DFT results

a-Al₀.₇Y₀.₃O₁.₀₉N₀.₂₇/GaN heterojunction | dielectric-dependent PBE0 (remark: a learned potential made the glass) | calculated Eg,ins: 5.263 eV
AlGaSb₂ (001)–Ca interface | r²SCAN | interface energy: -2.60 J/m²
Sr₂Ru₃O₁₀ (100) on AlWO₄ (20-1) | r2SCAN+rVV10 (remark: this method failed a lab check: work of separation) | W_sep: 0.54 J/m²
Ru(0001) on MgCO3(10−14) (calcite structure) | r2SCAN+rVV10 | film–substrate separation: 2.30 Å
InGaSb (In content 93.75%)/CdMgTe (Cd content 75%) on InSb(110) | HSE06+SOC (remark: a layer has next to no gap; this method failed a lab check: barrier for electrons) | electron barrier from In₀.₉₃₇₅Ga₀.₀₆₂₅Sb into Cd₀.₇₅Mg₀.₂₅Te: 0.737 eV
FeNi₃ (100) on MgSc₂S₄ (100) | r2SCAN+rVV10 | minimum distance across the interface d_min: 2.18 Å | interfacial dipole: -0.45 eV
F-43m CdS(100) on F-43m InP(100), fit 2 | r2SCAN+rVV10 (remark: this method missed its lab check) | electron barrier from InP into CdS: -0.04 eV; vs experimental value: the interface of InP with CdS: conduction band offset 0.3 eV (in size, (100) face, crystalline CdS on InP(100), photoemission)
GaP (110) with a NaMgF₃ (001) overlayer | r2SCAN+rVV10 with HSE06 band edges | hole barrier from NaMgF₃ into GaP: -6.10 eV | electron barrier from GaP into NaMgF₃: 1.29 eV